Compound; System; Method; Remark; Ir 4f7/2 binding energy (referenced to the Fermi level, calibrated to one measured line) [eV]; Ir 4f7/2 CLS relative to the substrate component [eV]
Ir(111) with a quarter monolayer of O adsorbed at fcc hollows in a (2×2) pattern; "surface Ir atom (bonded to 9 Ir, and to N of the adsorbate; 1.1 Å below the adsorbate-free surface's top heavy atom) beside reacted SiH3(NEt2) (split into C4H11NSi (on Ir and O), OH (with O from the slab, with no bond to the surface) and H (on Ir)), 0.98 nm⁻² coverage"; PBEsol ΔSCF on r2SCAN+rVV10 geometries; "its lab check passed, but had no case like this; other products may be lower"; 60.70; -0.11